Formula & System & Functional & Remark & Result \\
\hline
TS2 of HF-mediated Hf-N bond scission in aqueous solution for the Hf(OH)$_{3}$-NH$_{2}$ cluster (oxidised Hf nitride surface model) & 3 further explicit waters, etchant at 1 mol/L, a path on which the metal first binds the new group; at this point: Hf-N breaks & B3LYP-D4/C-PCM & - & magnitude of the imaginary frequency 197 cm-1 \\
transition state of the gas-phase reaction Hf(N(CH3)2)3Cp + cyclo[NHSiH2NHSiH2] → Hf(NHSiH2NHSiH2(cyclo[CHCHCHCHCH]))(N(CH3)2)3 & singlet path; second reactant: a molecular model of a silazane ring of two Si; surface modeled: silicon nitride & ωB97X-D3(BJ) & another of the model's groups binds in the highest saddle, which may lie too low & magnitude of the imaginary frequency 73 cm-1; Hf-Si distance (additional bond between the two reactants) 2.99 Å; Hf-Si Mayer bond order (additional bond between the two reactants) 0.22; Hf-H distance (additional bond between the two reactants) 2.32 Å; Hf-H Mayer bond order (additional bond between the two reactants) 0.20; C-Si distance (additional bond between the two reactants) 2.67 Å \\
WCl$_{4}$F + HF → WCl$_{3}$F$_{2}$ + HCl TS (protolysis, gas phase) & doublet pathway & ωB97X-D3(BJ) & - & magnitude of the imaginary frequency 623 cm-1; total Hirshfeld charge on the first reactant's atoms 0.05 e; net spin population on the first reactant's atoms 0.97 \\
gas-phase ligand-exchange TS for NiHCl + SiH$_{4}$ → NiH$_{2}$ + SiH$_{3}$Cl & on the S = 1 surface & ωB97X-D3(BJ) & - & magnitude of the imaginary frequency 187 cm-1; Ni-Si distance (additional bond between the two reactants) 2.86 Å; Ni-Si Mayer bond order (additional bond between the two reactants) 0.21; total Hirshfeld charge on the first reactant's atoms 0.04 e; net spin population on the first reactant's atoms 1.84 \\
the transition state of the gas-phase oxygen transfer IrCp + N2O → IrOCp + N2 & triplet path & ωB97X-D3(BJ) & - & magnitude of the imaginary frequency 513 cm-1; Ir-N distance (shorter additional bond between the two reactants) 2.16 Å; Ir-N Mayer bond order (shorter additional bond between the two reactants) 0.49; Ir-N distance (longer additional bond between the two reactants) 2.49 Å; Ir-N Mayer bond order (longer additional bond between the two reactants) 0.13; total Hirshfeld charge on the first reactant's atoms 0.27 e \\
the transition state of the gas-phase protolysis NiCp2 + PH3 → Ni(PH2)Cp + CpH & triplet path & ωB97X-D3(BJ) & - & magnitude of the imaginary frequency 1190 cm-1; total Hirshfeld charge on the first reactant's atoms 0.01 e; net spin population on the first reactant's atoms 1.85 \\
the transition state of the gas-phase abstraction Ru(cymene)(chd) + CH3 → Ru(cyclo[C(CH(CH2)(CH3))CHCHC(CH3)CHCH])(chd) + CH4 & doublet path; chd: 1,3-cyclohexadiene, cymene: p-cymene & ωB97X-D3(BJ) & - & magnitude of the imaginary frequency 1799 cm-1; total Hirshfeld charge on the first reactant's atoms 0.02 e; net spin population on the first reactant's atoms 0.50 \\
gas-phase ligand-exchange TS for SiHCl(CH$_{2}$CH$_{3}$)$_{2}$ + Zn(C$_{2}$H$_{5}$)$_{2}$ → SiH(CH$_{2}$CH$_{3}$)$_{3}$ + Zn(C$_{2}$H$_{5}$)Cl & singlet reaction channel & ωB97X-D3(BJ) & - & magnitude of the imaginary frequency 239 cm-1; Si-Zn distance (additional bond between the two reactants) 2.71 Å; Si-Zn Mayer bond order (additional bond between the two reactants) 0.13; total Hirshfeld charge on the first reactant's atoms -0.07 e \\